{"formula": "CaPd2Ga3", "sg": "P6/mmm, hexagonal", "xc": "GGA-PBEsol", "ΔH_f [eV per atom]": -0.67}
{"formula": "BaAsBS4", "sg": "C2/m, monoclinic", "xc": "GGA-PBEsol", "ΔH_f [eV per atom]": -0.90}
{"formula": "LaZnGa3", "sg": "I4mm", "xc": "HSE06 hybrid DFT", "ΔH_f [eV per atom]": -0.58}
{"formula": "fluorite-type FeSi2", "xc": "AM05", "ΔH_f [eV per atom]": -0.40, "expt.": "FeSi2 (Cmce): formation enthalpy -18.6 kcal/mol (298 K)"}
{"formula": "LaAgCdAs2", "sg": "P3m1, trigonal", "xc": "PET-OMat-S (machine-learned potential)", "ΔH_f [eV per atom]": -0.69}
{"formula": "VMoSb4", "sg": "Cm, monoclinic", "xc": "HSE06 hybrid DFT", "ΔH_f [eV per atom]": -0.10}
{"formula": "BeZnGe2As4", "sg": "I-4, tetragonal", "xc": "r²SCAN+D3(BJ)", "remark": "doubtful: it includes the strain energy of another functional's geometry", "ΔH_f [eV per atom]": -0.22}
{"formula": "SrCu4In", "sg": "F-43m, cubic", "xc": "HSE06 hybrid DFT", "remark": "doubtful: it includes the strain energy of another functional's geometry", "ΔH_f [eV per atom]": -0.11}
{"formula": "HgAl2SnBr4", "sg": "C2/m", "xc": "r2SCAN meta-GGA", "remark": "doubtful: it includes the strain energy of another functional's geometry", "ΔH_f [eV per atom]": -0.51}
{"formula": "NbCo4Al5", "sg": "P4/mmm, tetragonal", "xc": "HSE06 hybrid DFT", "ΔH_f [eV per atom]": -0.44}
{"formula": "ScRh2NiB", "sg": "P4/mmm, tetragonal", "xc": "MACE-MPA-0 (machine-learned potential)", "ΔH_f [eV per atom]": -0.69}
{"formula": "Al3InO4", "sg": "Amm2", "xc": "SevenNet-l3i5 (machine-learned potential)", "ΔH_f [eV per atom]": -2.05}
{"formula": "ZrSiO4", "sg": "I-4m2, tetragonal", "xc": "GGA-PBEsol", "ΔH_f [eV per atom]": -3.06, "expt.": "ZrSiO4 (zircon, I41/amd): formation enthalpy -2033.4 kJ/mol (298 K)"}
{"formula": "Ba4Li3AgP4", "sg": "Imm2, orthorhombic", "xc": "DFT-LDA", "remark": "doubtful: it includes the strain energy of another functional's geometry", "ΔH_f [eV per atom]": -0.93}
{"formula": "RbLiS", "sg": "P-6m2, hexagonal", "xc": "RPA@r²SCAN", "remark": "doubtful: it includes the strain energy of another functional's geometry", "ΔH_f [eV per atom]": -1.41}
{"formula": "ZrHfRu", "sg": "I4mm", "xc": "SOGGA", "ΔH_f [eV per atom]": -0.43}